Computed values

crystal & case & functional & remark & result \\
\hline
dried amorphous SiO2, with strained, exposed Si and 1.4 free OH per nm² & reaction [C2H6N]* + Ru(EtCp)2 → EtCp* + [C2H6N]Ru(EtCp) (Ru(EtCp)2 = bis(ethylcyclopentadienyl)ruthenium) at a full inhibitor layer of (dimethylamino)trimethylsilane (bound by SiMe3(NMe2) → SiC3H9* + C2H6N*; 0.7 per nm²), 1.45 nm² cell, gas at 10 Pa & transition-state theory on HSE06-D3(BJ)//r2SCAN+rVV10 & not checked against measurements; a higher saddle may lie on the way; from a constrained structure, not a true saddle; one patch of a glass that a learned potential made; the slab has a lower form; with estimated vibrations & log10 of the net rate per site in s⁻¹ at 150 °C, for this reaction in the absence of competing ones -47.7; log10 of the net rate per site in s⁻¹ at 250 °C, for this reaction in the absence of competing ones -39.2; log10 of the net rate per site in s⁻¹ at 350 °C, for this reaction in the absence of competing ones -33.4 \\
bare copper(111) & reaction HfCp(NMe2)3 → C11H22HfN3* + H* (by C-H scission; HfCp(NMe2)3 = (cyclopentadienyl)tris(dimethylamido)hafnium) at a full inhibitor layer of thiophene (bound by thiophene → C4H3S* + ½ H2; 4.7 per nm²), less one molecule per cell,, 1.48 nm² cell, gas at 10 Pa & transition-state theory on r2SCAN+rVV10 & not checked against measurements; a product has no bond to the surface, and might desorb; assumes that the H is carried off; with estimated vibrations & log10 of the net rate per site in s⁻¹ at 150 °C, for this reaction in the absence of competing ones -3.9; log10 of the net rate per site in s⁻¹ at 250 °C, for this reaction in the absence of competing ones -3.6; log10 of the net rate per site in s⁻¹ at 350 °C, for this reaction in the absence of competing ones -3.4 \\
pristine (100) surface of TiN & reaction MoCl5 → MoCl4* + Cl* at a full inhibitor layer of acetone (bound by acetone → C3H5O* + ½ H2; 3.4 per nm²), 1.78 nm² cell, gas at 10 Pa & transition-state theory on optB88-vdW//r2SCAN+rVV10 & not checked against measurements; from a constrained structure, not a true saddle; with estimated vibrations & log10 of the net rate per site in s⁻¹ at 250 °C, for this reaction in the absence of competing ones 4.1; log10 of the net rate per site in s⁻¹ at 400 °C, for this reaction in the absence of competing ones 4.1; log10 of the net rate per site in s⁻¹ at 550 °C, for this reaction in the absence of competing ones 3.8 \\
amorphous HfO₂ with 6.7 OH/nm² & reaction O-H* + HfCp(NMe2)3 → O-Hf(C5H5)(NMe2)2* + HNMe2 (HfCp(NMe2)3 = (cyclopentadienyl)tris(dimethylamido)hafnium) at a full inhibitor layer of 1,2,4-triazole (bound by triazole + OH* → C2H2N3* + H2O; 4.2 per nm²), 1.19 nm² cell, gas at 10 Pa & transition-state theory on optB88-vdW//r2SCAN+rVV10 & not checked against measurements; a surface atom is drawn up, over an unknown barrier; from a constrained structure, not a true saddle; one patch of a glass that a learned potential made; with estimated vibrations & log10 of the net rate per site in s⁻¹ at 150 °C, for this reaction in the absence of competing ones -22.5; log10 of the net rate per site in s⁻¹ at 250 °C, for this reaction in the absence of competing ones -19.5; log10 of the net rate per site in s⁻¹ at 350 °C, for this reaction in the absence of competing ones -17.5 \\
bare W(110) & reaction HfCp2Cl2 → C10H9Cl2Hf* + H* (by C-H scission; HfCp2Cl2 = dichlorobis(cyclopentadienyl)hafnium) at a full inhibitor layer of butanethiol (bound by BuSH → C4H9S* + ½ H2; 6.1 per nm²), 1.48 nm² cell, gas at 10 Pa & transition-state theory on optB88-vdW//r2SCAN+rVV10 & not checked against measurements; from a constrained structure, not a true saddle; the final products' energy is unknown; the inhibitors move aside, over an unknown barrier; with estimated vibrations & log10 of the net rate per site in s⁻¹ at 150 °C, for this reaction in the absence of competing ones -82.0; log10 of the net rate per site in s⁻¹ at 250 °C, for this reaction in the absence of competing ones -66.7; log10 of the net rate per site in s⁻¹ at 350 °C, for this reaction in the absence of competing ones -56.3 \\
bare ruthenium(0001) & reaction Ru(tmm)(CO)3 → Ru(tmm)(CO)2* + CO* (Ru(tmm)(CO)3 = tricarbonyl(trimethylenemethane)ruthenium) at a full inhibitor layer of (tert-butyl)(dimethylamino)dimethylsilane (bound by SiMe2(tBu)(NMe2) → SiC8H20N* + ½ H2; 1.9 per nm²), 1.57 nm² cell, gas at 10 Pa & transition-state theory on rev-vdW-DF2//r2SCAN+rVV10 & not checked against measurements; from a constrained structure, not a true saddle; the inhibitors move aside, over an unknown barrier; the rate leaves out the wait in a deeper state, so may be far too fast; the top may be a constrained point on the way into the layer; with estimated vibrations & log10 of the net rate per site in s⁻¹ at 150 °C, for this reaction in the absence of competing ones -16.1; log10 of the net rate per site in s⁻¹ at 250 °C, for this reaction in the absence of competing ones -13.4; log10 of the net rate per site in s⁻¹ at 350 °C, for this reaction in the absence of competing ones -11.5 \\